Calculated properties

## bare Cu(111) surface against a hydroxylated ZrO2(-111) surface of the monoclinic phase, with 4.5 bridging OH per nm², initial uptake of HfCl4 after the inhibitor butylphosphonic acid (100 Pa; a full layer wherever it stays), precursor gas at 10 Pa
transition-state theory on rev-vdW-DF2//r²SCAN+rVV10 (no better than guessing on published processes) results
remark: this method missed its lab check on sticking probabilities; first steps on ideal surfaces, not a film's selectivity; the limits are for a further step that takes 1 s or no time; this approach missed its lab check on selectivity; uptake on Cu(111) is rough; uptake on ZrO2 is rough
lower bound on log10 of the ratio of uptake rates, Cu(111) to ZrO2, at 150 °C: -11.0
lower bound on log10 of the ratio of uptake rates, Cu(111) to ZrO2, at 250 °C: -11.3
lower bound on log10 of the ratio of uptake rates, Cu(111) to ZrO2, at 350 °C: -11.6
upper bound on log10 of the uptake-rate ratio, Cu(111) to ZrO2, at 150 °C: -4.4
upper bound on log10 of the uptake-rate ratio, Cu(111) to ZrO2, at 250 °C: -3.5
upper bound on log10 of the uptake-rate ratio, Cu(111) to ZrO2, at 350 °C: -2.9